## Ga2V3O8 [C2/c]
r2SCAN+U and HSE06 results
low-frequency dielectric constant: 15